First-principles data

2H-MoTe2 (P63/mmc) with 6.25% of the Te atoms replaced by Sb (1.6×10²¹ cm⁻³), bulk layered crystal, periodic array of neutral dopants, at the undoped r2SCAN+rVV10 lattice, no spin-orbit coupling by LAK on r²SCAN+rVV10 geometries (remark: not checked against measurements; its carriers are neither clearly free nor bound) => shift of the conduction band edge on doping (aligned at the host's cores) 0.061 eV, spectral weight kept by the conduction band edge 95 %, share of the conduction band edge on Sb 1.0 %
2H-MoS2 (P63/mmc) substitutionally doped with ruthenium to 7.7×10²⁰ cm⁻³ (4.17% of the molybdenum sites), bulk layered crystal, periodic array of neutral dopants, at the undoped r2SCAN+rVV10 lattice, site symmetry mm2, no spin-orbit coupling by TASK on r²SCAN+rVV10 geometries (remark: not checked against measurements; another form is close in energy, and other methods may prefer it) => shift of the conduction band edge on doping (aligned at the host's cores) 0.029 eV, spectral weight kept by the conduction band edge 75 %, share of the conduction band edge on Ru 1.0 %
2H-WS2 (P63/mmc) substitutionally doped with tin to 7.7×10²⁰ cm⁻³ (4.17% of the tungsten sites), bulk layered crystal, periodic array of neutral dopants, at the undoped r2SCAN+rVV10 lattice, no spin-orbit coupling by r²SCAN on r²SCAN+rVV10 geometries (remark: not checked against measurements; its carriers are neither clearly free nor bound) => shift of the conduction band edge on doping (aligned at the host's cores) 0.031 eV, spectral weight kept by the conduction band edge 90 %, share of the conduction band edge on Sn 2.3 %